We ran LDA on chalcopyrite CdSnAs2 [I-42d] (+3% uniaxial strain along [110]) and found that its strain energy per atom is 5.366 meV per atom and its uniaxial stress (tension positive) is 2.088 GPa.
We ran r²SCAN on Lu2Si2O7 [C2/m] (+1.5% (100) biaxial strain) and found that its minimum optical phonon frequency ω_min at the Γ point (imaginary modes negative) is 91.82 cm⁻¹, its mean high-frequency relative permittivity is 3.089 and its directionally averaged long-wavelength refractive index is 1.758. In the lab, Lu2Si2O7 (C2/m) shows a refractive index of 1.74 (Ce-doped).